First-principles data

formula	symmetry	case	theory	remark	result
tetragonal Hf0.5Zr0.5O2:Ca,Ta (P42/nmc, 6.25% Ca and 12.5% Ta relative to all cations)	-	σ = 0, single SQS configuration, Hf13Zr13Ta4Ca2O64	r2SCAN+rVV10	not checked against measurements; the tetragonal cell is distorted, and is tetragonal only on average	shortest edge length of the pseudo-cubic unit cell 5.069 Å; intermediate-length cell edge in the pseudocubic setting 5.087 Å; long-axis lattice parameter of the pseudocubic cell 5.275 Å
gaseous RuF(CO)3	-	name: tricarbonylfluororuthenium	G0W0@ωB97X-D3(BJ)//ωB97X-D3(BJ)	not checked against measurements	BE of occupied level 13 (levels counted from the highest, degeneracies grouped) 20.1 eV; BE of occupied level 14 (levels counted from the highest, degeneracies grouped) 32.9 eV; BE of occupied level 15 (levels counted from the highest, degeneracies grouped) 34.9 eV; BE of occupied level 16 (levels counted from the highest, degeneracies grouped) 36.1 eV
reaction TiCpCl2* → TiCl2* + (Cp)* on Si/Ti-terminated C54-TiSi2(131) (axes a < b < c)	-	-	optB88-vdW//rev-vdW-DF2	this method puts whole depositions too far uphill	reaction energy at infinite separation of the adsorbed species -0.22 eV
bare ZnO(10-10) in the wurtzite structure	-	ordered monolayer of the alcohol C8H18O (R-OH → RO* + H*, R = octyl, H* on a surface anion), 1-molecule cell, 2.98 molecules/nm²	rev-vdW-DF2	this kind of calculation missed its lab check; such tilts were far too large	chain tilt angle from the surface normal 60 deg
diamond cubic silicon	Fd-3m	Se_Si-Ge_Si pair, charge +1, spin 1/2, about C3v symmetry, nucleus: Si with 4 Si at 2.35 to 2.36 Å, 7.93 Å from the atom with the most spin, mean of 3 alike	hybrid DFT (HSE06)	probably depends on the cell's size; the isotropic part lacks core polarization	weakest principal silicon-29 hyperfine coupling -9.33 MHz; ²⁹Si hyperfine parameter A2 (principal values ordered by magnitude) -9.99 MHz; largest-magnitude principal value of the ²⁹Si hyperfine tensor -11.3 MHz
wurtzite aluminum nitride	P63mc	Y_Al-Be_Al pair, charge state 0, total spin 1/2, approximate point group C1	r2SCAN on HSE06 geometries	-	net spin magnetization summed over all Al sites 0.01 electrons; net spin magnetization summed over all Be sites -0.01 electrons; net spin magnetization summed over all N sites 0.94 electrons; net spin magnetization summed over all Y sites 0.05 electrons
amorphous In-Zn-O with In:Zn = 1:2	-	O atom (bonded to 3 In and 2 Zn; to 2 In and 2 Zn without the defect; 3.18 Å from the defect) at an O vacancy holding one H (charge +1; as H on metal; the missing O was bonded to 3 In and 2 Zn; nearest metals Zn at 1.9 Å, In at 2.1 Å, In at 2.5 Å, In at 2.7 Å and Zn at 2.7 Å)	DFT (r2SCAN)	such values missed their lab check; a learned potential made the glass	nuclear quadrupole coupling constant C_Q of ¹⁷O 3.83 MHz; electric-field-gradient (EFG) asymmetry η 0.08
Ru at the Σ5 (001) twist grain boundary in fcc Rh	-	1.38 solute atoms per nm²	DFT (r2SCAN)	this method missed its lab check	most negative segregation energy among the sites, from the most stable site in bulk Rh (negative = attractive) -0.07 eV
amorphous HfO2 with a surface fluorine density of 6.7 nm⁻²	-	Si atom (bonded to 3 H and Si; one of 2 alike) of intact adsorbed Si2H6, at a coverage of 0.84/nm²	r2SCAN+rVV10	one small patch, and a learned potential made the glass; the surface is metastable, as it has a lower form	smallest bond length d(Si–H) 1.48 Å; Si-H bond length (max) 1.50 Å; bonded Si–Si distance 2.34 Å; height above the topmost non-hydrogen atom of the adsorbate-free surface -0.5 Å
HZO	Pc	H_i-W_Hf pair, polar orthorhombic phase, Hf and Zr in alternate (001) planes, charge -1, spin 1, about C1 symmetry, nucleus: O with 2 Zr at 2.01 to 2.14 Å, 1 W at 2.05 Å and 1 H at 2.30 Å, 2.05 Å from the atom with the most spin	PBEsol on HSE06 geometries	the sign means little, as η is near 1	oxygen-17 quadrupole coupling constant (QCC) 2.16 MHz
amorphous In-Ga-Zn-O (In:Ga:Zn = 1:4:1)	-	Ga atom (bonded to 5 O; 2.80 Å from the defect) at interstitial H (charge -1; as H on metal; nearest metals Ga at 1.7 Å, Zn at 1.8 Å, Ga at 2.8 Å, Ga at 3.0 Å and Ga at 3.1 Å)	DFT (r2SCAN)	such values missed their lab check; a learned potential made the glass; usually not the lowest form at this charge	⁷¹Ga quadrupolar coupling constant C_Q -14.5 MHz; electric-field-gradient (EFG) asymmetry η 0.69
gas-phase reaction SiF4 + (CH3)3CNH2 → SiF3NHC(CH3)3 + HF	-	-	ωB97M-V//ωB97X-D3(BJ)	-	Eckart tunnelling correction κ for the highest-energy TS at 100 °C 1.4; Eckart tunnelling correction κ for the highest-energy TS at 200 °C 1.2; Eckart tunnelling correction κ for the highest-energy TS at 300 °C 1.1; Eckart tunnelling correction κ for the highest-energy TS at 400 °C 1.1
amorphous In-Zn-O with In:Zn = 1:1	-	O atom (bonded to 2 In and 2 Zn; 3.81 Å from the defect) (the higher in shift of 2 such) at interstitial H (charge -1; as a hydroxyl; nearest metals In at 2.6 Å, In at 2.7 Å, In at 3.2 Å, In at 3.2 Å and In at 3.4 Å)	DFT (r2SCAN)	not checked against measurements; a learned potential made the glass; it may ionize in a larger cell; metals trap two of the electrons, and in HSE06 such forms are almost never as stable as charge +1; without the cell's charged background, about 0.2 eV higher per unit of positive charge; with the core hole its sign may differ	initial-state O 1s core-level binding energy shift relative to the O average in the defect-free film -0.01 eV; initial-state chemical shift of the O 1s XPS binding energy from the same atom's defect-free value -0.09 eV
pristine (110) face of RuO2	-	ordered monolayer of the sulfonic acid C8H18O3S (R-SO3H → RSO3* + H*, R = octyl, H* on a surface anion), 2-molecule cell, 3.4 molecules/nm²	optB88-vdW on rev-vdW-DF2 geometries	not checked against measurements; r2SCAN+rVV10's magnetism here may be an artefact; without spin, though the layer may be magnetic	monolayer formation energy per molecule from the uncoated substrate and the vapor (negative values favorable) -3.52 eV
rutile titanium dioxide	P42/mnm	point defect Ir_Ti, charge +2, spin 3/2, about D2h symmetry, nucleus: Ti with 6 O at 1.86 to 2.06 Å, 3.06 Å from the atom with the most spin, mean of 2 alike	DD-PBE0 on HSE06 geometries	not checked against measurements	⁴⁷Ti quadrupolar coupling constant 10.5 MHz
amorphous In-Ga-O with In:Ga = 1:2	-	O atom (neighbours In at 2.06 Å (which has 6 O), In at 2.10 Å (5 O), In at 2.31 Å (6 O); 3.85 Å from the defect) at an O vacancy holding one H (charge 0; as H on metal; the missing O was bonded to 1 In and 2 Ga; nearest metals Ga at 1.8 Å, Ga at 1.9 Å, In at 2.5 Å, In at 3.3 Å and Ga at 3.4 Å)	DFT (r2SCAN)	not checked against measurements; a learned potential made the glass; this form is never the stable one in HSE06	contact hyperfine parameter for O-17 -44.5 MHz; principal ¹⁷O hyperfine coupling constant of smallest magnitude -33.6 MHz; intermediate-magnitude principal component of the oxygen-17 hyperfine interaction -33.7 MHz; largest-magnitude principal value of the ¹⁷O hyperfine tensor -66.2 MHz
the reaction Ru(C2H5)Cp(CO)2* → Ru(CH3CH)Cp(CO)2* + H* on Ru(10-11)	-	-	harmonic transition-state theory on optB88-vdW//rev-vdW-DF2	the same calculation in rev-vdW-DF2 missed its lab check on barriers; the barrier may be far too high, as the path may not begin at the reactant's lowest pose	base-10 logarithm of the forward reaction rate constant in s⁻¹ at 200 °C 7.9; base-10 logarithm of the forward reaction rate constant in s⁻¹ at 300 °C 8.9; base-10 logarithm of the forward reaction rate constant in s⁻¹ at 400 °C 9.6; common logarithm of the reaction probability per molecule striking the surface from the gas at 300 °C 0.0
aqueous conversion of [Au(C3H3O4)(H2O)3]²⁺ (square planar, singlet, ligand bound by 1 carboxyl O, protonated at carboxyl O) to [Au(C3H4O4)(OH)(H2O)]²⁺ (square planar, singlet, ligand bound by 2 carboxyl O, protonated at carboxyl O ×2)	-	balanced by liquid water; ligand, in any protonation state: malonate	ωB97M-V/SMD//B3LYP-D4 with no outer waters	not checked against measurements	standard ΔG at 25 °C 7.8 kJ mol⁻¹
aqueous [As(PO4)(OH)2]²⁻	-	trigonal pyramidal, singlet, ligand bound by 1 phosphoryl O; ligand, in any protonation state: phosphate	B3LYP-D4/C-PCM with no outer waters	-	harmonic frequency of the highest-energy normal mode 3090 cm-1
the reaction Mo(CH2CHCH2)Cp(CO)2* + O* → Mo(cyclo[CCHCHCHCH])(CH2CHCH2)(CO)2* + OH* on Mo(110) precovered with 4.6 O per nm²	-	1.75 nm² cell	r2SCAN+rVV10//rev-vdW-DF2	the same calculation in rev-vdW-DF2 missed its lab check on clean surfaces' barriers; the barrier may be too high, as the path starts above the reactants' lowest state; the clean surface's cell may differ in width	TS energy shift, covered minus clean surface, gas-referenced 0.96 eV
α-cristobalite SiO2(101) slab with single (Q3) silanols at a coverage of 4.9 nm⁻²	-	Al atom (bonded to 2 C and 2 Cl) of intact adsorbed [AlMe2Cl]2, at a coverage of 0.61/nm²	r2SCAN ΔSCF on r2SCAN+rVV10 geometries	not checked against measurements; partly dissociated, with a bond stretched by over 18%	core-level Al 2p3/2 binding-energy shift (relative to Al bonded to 2 C and 2 Cl in gaseous [AlMe2Cl]2) -0.83 eV; initial-state part of the Al 2p3/2 shift (relative to Al bonded to 2 C and 2 Cl in gaseous [AlMe2Cl]2) -0.18 eV; final-state (screening) part of the Al 2p3/2 shift (relative to Al bonded to 2 C and 2 Cl in gaseous [AlMe2Cl]2) -0.65 eV
x = 1.75 composition of a-SiOₓ modeled by Si40O70	-	reaction Si-Si + NH3 → Si-NH2 + H-Si of one molecule with one Si-Si bond, representative site, bond length 2.31 Å, first shell of attacked Si: 3 O + 1 Si, first shell of leaving Si: 3 O + 1 Si at 104°, 112°, 113° to the bond	PBE0-D3(BJ) on r2SCAN+rVV10 geometries	the glass is a bond-switching model	computed HOMO–LUMO gap at Γ of the initial molecule-free cell 6.37 eV; computed Γ-point electronic gap of the cell in the initial state (molecule in place, not yet reacted) 6.42 eV; computed supercell bandgap at the Γ point in the transition state 5.29 eV; computed band gap Eg of the simulation cell (Γ point, product) 6.37 eV
solid Cr(C10H12O2)(CO)3 (C10H12O2 has SMILES CC1(c2ccccc2)OCCO1)	-	molecular crystal, space group P-1, 2 formula units per primitive cell	rev-vdW-DF2	this method missed its lab check on differences between like compounds; this functional's sublimation energies depend on the pseudopotentials	electronic energy change on sublimation (no vibrational terms) 121.9 kJ mol⁻¹; ΔH_subl at T = 298 K 115.6 kJ mol⁻¹; cohesive energy of the crystal relative to unrelaxed molecules 129.2 kJ mol⁻¹; ΔE_relax (isolated molecule, crystal geometry → optimized geometry) -7.4 kJ mol⁻¹
short-circuited RuO2(100)/HfO2(001)/RuO2(100) capacitor with a polar Pca2_1 film and O-terminated electrodes	-	8 cation planes thick, rutile RuO2 strained to fit the film, abrupt single-domain model, polarization counted from cubic fluorite, polarized from bottom to top, with one O moved from the film's outermost layer into the electrode at the top interface, one per 79 Å², neutral cell, planes counted from the interface that the polarization points away from	r2SCAN+rVV10	not checked against measurements; an electrode reconstructed	avg. cation Bader charge, cation plane no. 1 2.64 e; avg. cation Bader charge, cation plane no. 2 2.66 e; avg. cation Bader charge, cation plane no. 3 2.66 e; avg. cation Bader charge, cation plane no. 4 2.66 e; avg. cation Bader charge, cation plane no. 5 2.66 e; avg. cation Bader charge, cation plane no. 6 2.65 e